Compound  System  Functional  Remark  net growth per cycle of iridium at a deposition temperature of 100 °C [atoms/nm²]
thermal ALD of Ir on Ir(111) from IrF6, then CH3CH(CH3)OH  doses: 10 Pa for 2 s then 100 Pa for 10 s, with 5 s purges  a mean-field microkinetic model on optB88-vdW//rev-vdW-DF2 (worse than guessing on published processes)  this model missed its lab check; no growth of Ir; that may be false, as this functional puts deposition too far uphill  0.00